Simulation summary

According to scalar-relativistic r2SCAN, an isolated system of one neutral argon atom and one neutral rubidium atom (lowest-lying electronic state obtained) has a highest occupied orbital energy (0.2 Å apart) of -3.00 eV, a highest occupied orbital energy (0.25 Å apart) of -3.07 eV, a highest occupied orbital energy (0.3 Å apart) of -2.87 eV, a highest occupied orbital energy (0.35 Å apart) of -2.70 eV, a highest occupied orbital energy (0.4 Å apart) of -2.66 eV and a highest occupied orbital energy (0.45 Å apart) of -5.10 eV.